DFT results

the gas-phase dissociative electron attachment e⁻ + Al(iPr) → Al + iPr⁻ was studied in ωB97M-V//ωB97X-D3(BJ) (remark: not checked against measurements), where its thermochemical threshold energy at 0 K equals 2.90 eV.
Within PBE0-D3(BJ)//ωB97X-D3(BJ), the gas-phase ion-pair formation e⁻ + AsH(OMe) → AsH⁻ + OCH3⁺ (rearranged) + e⁻ (remark: not checked against measurements) is found to have a thermochemical threshold energy at 0 K of 9.01 eV.
Within PBE0-D3(BJ)//ωB97X-D3(BJ), gas-phase dissociative attachment (e + Ge(SH)2 → SH + Ge(SH)⁻) (remark: not checked against measurements) is found to have a thermochemical threshold energy at 0 K of 2.26 eV.
the gas-phase dissociative electron attachment e⁻ + InMe2(O2CH) → InMe(O2CH)⁻ + CH3 was studied in r²SCAN-D4//ωB97X-D3(BJ) (remark: not checked against measurements), where its thermochemical threshold energy at 0 K equals 0.70 eV.
the gas-phase ion-pair formation e⁻ + IrO2F2 → IrO2F⁺ + F⁻ + e⁻ was studied in r²SCAN-D4//ωB97X-D3(BJ) (remark: not checked against measurements), where its thermochemical threshold energy at 0 K equals 9.78 eV.
the gas-phase ion-pair formation e⁻ + MoCl(NCMe) → Mo(NCMe)⁺ (rearranged) + Cl⁻ + e⁻ (NCMe: acetonitrile) was studied in PBE0-D3(BJ)//ωB97X-D3(BJ) (remark: not checked against measurements; a ground state's spin is unsure), where its thermochemical threshold energy at 0 K equals 6.63 eV.
Within B2GP-PLYP-D3(BJ)//ωB97X-D3(BJ), the gas-phase DEA reaction SF3Br + e⁻ → SF3⁻ + Br (remark: not checked against measurements) is found to have a thermochemical threshold energy at 0 K of -1.24 eV.
Within CCSD(T)//ωB97X-D3(BJ), the gas-phase dissociative electron attachment e⁻ + BMe3(NCMe) → BMe2(NCMe) + CH3⁻ (NCMe: acetonitrile) (remark: not checked against measurements) is found to have a thermochemical threshold energy at 0 K of 2.71 eV.
the gas-phase dissociative ionization e⁻ + MoCp(CO)2(NO) → MoCp(CO)2 + NO⁺ + 2 e⁻ was studied in B2GP-PLYP-D3(BJ)//ωB97X-D3(BJ) (remark: not checked against measurements), where its thermochemical threshold energy at 0 K equals 13.35 eV.
Within r²SCAN-D4//ωB97X-D3(BJ), the gas-phase dissociative ionization e⁻ + CoCp(N2) → CoCp⁺ + N2 + 2 e⁻ (remark: not checked against measurements) is found to have a thermochemical threshold energy at 0 K of 8.31 eV.
the gas-phase ion-pair formation e⁻ + CFBrI → CFBr⁺ + I⁻ + e⁻ was studied in CCSD(T)//ωB97X-D3(BJ) (remark: not checked against measurements), where its thermochemical threshold energy at 0 K equals 8.14 eV.
dissociative ionization of gas-phase WOCl2 by electron impact to give WCl2⁺ + O + 2e⁻ was studied in r²SCAN-D4//ωB97X-D3(BJ) (remark: not checked against measurements; a ground state's spin is unsure), where its thermochemical threshold energy at 0 K equals 15.75 eV.
the EI fragmentation IrCl(CO) + e⁻ → [CO]⁺ + IrCl + 2e⁻ (gas phase) was studied in B2GP-PLYP-D3(BJ)//ωB97X-D3(BJ) (remark: not checked against measurements), where its thermochemical threshold energy at 0 K equals 16.75 eV.
the O⁻ + NiH⁺ ion-pair channel of gas-phase Ni(O)H under electron impact was studied in CCSD(T)//ωB97X-D3(BJ) (remark: not checked against measurements; a ground state's spin is unsure), where its thermochemical threshold energy at 0 K equals 10.18 eV.
the H⁻ + InH2(NH3)⁺ ion-pair channel of gas-phase InH3(NH3) under electron impact was studied in PBE0-D3(BJ)//ωB97X-D3(BJ) (remark: not checked against measurements), where its thermochemical threshold energy at 0 K equals 8.07 eV.
the dissociative attachment process e + WO2Br → Br⁻ + WO2 in the gas phase was studied in ωB97M-V//ωB97X-D3(BJ) (remark: not checked against measurements; spin-contaminated), where its thermochemical threshold energy at 0 K equals 0.89 eV.